formula, symmetry, case, theory, remark, result
adsorbed RhCl(CO) on Rh(211) with preadsorbed O at 15.0 atoms/nm², -, surface cell area 1.07 nm², rev-vdW-DF2, "the surface itself rearranges; the layer rearranges into a higher form than its reference, and a lower one may exist; the search may have missed a lower arrangement of the layer", net Bader charge on the adsorbate 0.98 e; work function change on adsorption 0.12 eV; highest harmonic wavenumber of the adsorbate 2088 cm-1
H2* → 2 H* on I-precovered Ir(111) (5.8 I/nm²), -, surface cell area 1.03 nm², harmonic transition-state theory on optB88-vdW//rev-vdW-DF2, "the same calculation in rev-vdW-DF2 missed its lab check on clean surfaces' barriers; no saddle, as the path falls straight to the products", "log10 of the backward rate constant in s⁻¹ (300 °C, per site at unit coverages) 5.8; log10 of the reaction probability per collision from the gas (300 °C, if the layer doesn't block it) -1.6"
amorphous phase of In-Ga-Zn-O with 1:4:1 cation stoichiometry, -, "O atom (neighbours Ga at 1.83 Å (which has 5 O), Ga at 1.93 Å (6 O), Zn at 2.10 Å (4 O), Ga at 2.12 Å (5 O); 3.88 Å from the defect) at an O vacancy (charge +2; the missing O was bonded to 1 In, 1 Ga and 1 Zn; nearest metals Zn at 2.2 Å, In at 2.4 Å, Ga at 2.7 Å, Ga at 3.2 Å and Ga at 3.8 Å), broadening of 1 eV, energy axis shifted so the ZnO peak matches experiment", LAK with a full core hole on r2SCAN geometries, not checked against measurements; a learned potential made the glass, peak cross-section of the O K-edge absorption (1st of 3 peaks) 1.08 Mb; peak cross-section of the O K-edge absorption (2nd of 3 peaks) 0.71 Mb; peak cross-section of the O K-edge absorption (3rd of 3 peaks) 0.58 Mb
Sr-substituted polar orthorhombic Hf0.5Zr0.5O2 with Sr on 3.12% of cation sites and 1.56% of the O sites vacant to compensate it, -, "εxx = εyy = -2% referred to the polar phase's (111) plane, this phase's own lowest-energy orientation, one SQS realization, Zr16Hf15SrO63", r2SCAN+rVV10, -, effective coordination number of Sr 6.3; mean bond length of Sr 2.425 Å; effective coordination number of Hf 6.7; mean bond length of Hf 2.114 Å; effective coordination number of Zr 6.7; mean bond length of Zr 2.130 Å
gaseous SiHCl2, -, name: dichlorosilyl radical, binary-encounter-Bethe (BEB) theory on G0W0 levels//ωB97X-D3(BJ), not checked against measurements, total electron-impact ionization cross section at 10 eV 0.0860 Å²; total electron-impact ionization cross section at 12 eV 0.308 Å²; total electron-impact ionization cross section at 15 eV 1.55 Å²; total electron-impact ionization cross section at 20 eV 4.20 Å²; total electron-impact ionization cross section at 30 eV 7.65 Å²; total electron-impact ionization cross section at 50 eV 10.1 Å²
rutile (titanium(IV) oxide), -, "point defect Cr_Ti, charge -1, spin 3/2, about D2h symmetry, nucleus: Ti with 6 O at 1.89 to 2.00 Å, 2.91 Å from the atom with the most spin, mean of 2 alike", PBEsol on HSE06 geometries, -, net spin on the atom (in its Voronoi cell) 0.024 electrons
"bare, unpassivated (111) Cu2O", -, "surface Cu atom (bonded to O, and to 2 C of the adsorbate; 0.4 Å below the adsorbate-free surface's top heavy atom) beside intact adsorbed Ru(EtCp)2, adsorbed at an areal density of 0.81/nm²", r2SCAN on r2SCAN+rVV10 geometries, "another termination may be more stable; the surface is metastable, as it has a lower form", "Bader charge of Cu (ground state) 0.54 e; Bader charge of Cu (with the core hole, counting its charge) 1.08 e"
amorphous ternary oxide containing indium and gallium in a mole ratio of 1 to 2, -, "In atom (bonded to 4 O; to 5 O without the defect; 2.68 Å from the defect) at interstitial H (charge -1; as H on metal; nearest metals Ga at 1.8 Å, In at 2.0 Å, In at 2.7 Å, Ga at 3.2 Å and In at 3.4 Å)", r²SCAN, "not checked against measurements; a learned potential made the glass; usually not the lowest form at this charge; without the cell's charged background, about 0.2 eV higher per unit of positive charge; with the core hole its sign may differ", initial-state In 1s binding-energy shift (relative to its element's mean in the defect-free film) 0.28 eV; initial-state In 1s binding-energy shift (relative to the same atom without the defect) 0.01 eV
an O vacancy with added N near the interface of amorphous Al2O3 on amorphous InGa3Zn2O8, -, 1.1 Å into the amorphous InGa3Zn2O8 from interface 1, TASK, one site in one model; the glass itself may hold the carrier; the passivant doesn't stay bonded at the defect; includes a wider rearrangement of the stack; an unsure charge correction; its depth differs with its charge; the same calculation in HSE06 missed its lab check, transition level above valence band of amorphous InGa3Zn2O8 (+5/+4) 0.53 eV
alpha-quartz silicon(IV) oxide, "P3221, trigonal", "Ge_Si-Cu_i complex, charge 0, spin 1/2, about C1 symmetry, nucleus: Si with 4 O at 1.61 to 1.62 Å, 2.78 Å from the atom with the most spin", DD-PBE0 on HSE06 geometries, this charge is never the stable one, net spin on the atom (in its Voronoi cell) 0.004 electrons
Ni2Si (dinickel silicide), "Pnma, orthorhombic", "unsupported (010) film with a thickness of 0.74 nm, made, number of atomic layers N = 4", r²SCAN, this method missed its lab check on elements' work functions, work function 5.01 eV
θ-aluminum(III) oxide, "C2/m, monoclinic", "point defect V_Al, Al site type: 4 × O at mean 1.77 Å, spin polarization 3 μB at q = 0 and 2 μB at q = -1", DD-r2SCAN, "the spin is unsure; from an extrapolated curve; such barriers missed their lab check, and real ones can be far lower", classical capture barrier from the configuration-coordinate curves (hole capture at charge -1) 0.14 eV
RhSi (rhodium monosilicide), "Pnma, orthorhombic", "Br bound to the Si vacancy, Br adjacent to 6 Rh and 4 Si", r²SCAN, "not checked against measurements; the lowest interstitial has a host atom off its site, which may take a high barrier to reach; the small cell strains the interstitial, raising its energy", "binding energy of interstitial Br to the vacancy (positive if they attract, without zero-point energy) 5.26 eV; binding energy of interstitial Br to the vacancy (positive if they attract, with zero-point energy) 5.26 eV"
ZnSe (F-43m) with Al replacing 1.56% of the Zn atoms (3.4×10²⁰ cm⁻³), -, "neutral dopants in a periodic supercell, undoped r2SCAN lattice parameters, without SOC", r²SCAN, the same calculation in HSE06 missed its lab check, Fermi level above the valence band edge 2.709 eV; rise of the absorption edge 0.935 eV; optical effective mass of the electrons 0.301 m_e; unscreened plasma energy 1.25 eV
GaF3(01-12) at its fivefold site, -, "reaction Ga* + 3 F* + CH3CN(g) → Ga vacancy + GaF3(CH3CN)(g) at a top Ga atom (originally bonded to 5 F), 2.01 nm² cell", HSE06-D3(BJ)//r2SCAN+rVV10, not checked against measurements, overall reaction energy per atom removed 3.03 eV
amorphous ternary oxide containing gallium and zinc in a mole ratio of 2 to 1, -, "Ga atom (with a share of the trapped electrons; neighbours O at 1.88 and 1.89 Å; nearest metal Ga at 2.59 Å; 4.17 Å from the defect) at interstitial H (charge -1; as a hydroxyl; nearest metals Ga at 2.2 Å, Ga at 2.2 Å, Zn at 2.4 Å, Ga at 2.9 Å and Ga at 3.1 Å)", LAK on r2SCAN geometries, such values missed their lab check; a learned potential made the glass; metals trap two of the electrons, quadrupole coupling C_Q of ⁷¹Ga 51.9 MHz; field-gradient asymmetry η 0.60